First-principles data

scalar-relativistic PBE0 run on an isolated pair of neutral Ba and Au atoms, lowest electronic state found, classical scattering by the repulsive part of the potential, by centre-of-mass energy (remark: not checked against measurements) finished: diffusion cross section at 100 eV = 5.82 Å², diffusion cross section at 300 eV = 3.89 Å², diffusion cross section at 1000 eV = 2.30 Å², diffusion cross section at 3000 eV = 1.29 Å²
scalar-relativistic LDA run on an isolated pair of neutral Li and Ga atoms, lowest electronic state found, classical scattering by the repulsive part of the potential, by centre-of-mass energy (remark: not checked against measurements) finished: diffusion cross section at 100 eV = 1.61 Å², diffusion cross section at 300 eV = 0.817 Å², diffusion cross section at 1000 eV = 0.324 Å², diffusion cross section at 3000 eV = 0.124 Å²